{"formula": "Co4Sb3AsS4", "sg": "R3, no. 146", "xc": "PBE", "remark": "doubtful: it includes the strain energy of another functional's geometry", "energy relative to the composition-weighted average of CoSbS and CoAsS in their P213 forms [meV/atom]": 16.86}